hydroxylated monoclinic HfO2(-111) surface (2.3 terminal OH/nm², 2.3 bridging OH/nm²), surface Hf atom (bonded to 6 O, and to C of the adsorbate; 1.5 Å below the adsorbate-free surface's top heavy atom; one of 2 alike) beside intact adsorbed MgCp2, coverage 0.76 per nm² / r2SCAN ΔSCF on r2SCAN+rVV10 geometries (remark: its lab check passed, but had no case like this; partly dissociated, with a bond stretched by over 18%; its calibration, in a metal, may not carry over; less sure for a transition metal in a compound) / Hf 4f7/2 binding energy (referenced to the vacuum level of the adsorbate-free surface, calibrated to one measured line) 21.33 eV